Calculated properties

| Formula | Symmetry | System | Functional | Result |
|---|---|---|---|---|
| Zn2AgMg | I-4m2, No. 119 | (100) slab, 8.2 Å thick film | HSE06 | electronic density of states near the Fermi level (within about 0.2 eV) 0.269 states/eV per atom |
| IrBaP | P213, No. 198 | point defect V(Ir)[0], supercell size: 48 atoms | HSE06 | electronic density of states near the Fermi level (within about 0.4 eV) 0.252 states/eV per atom |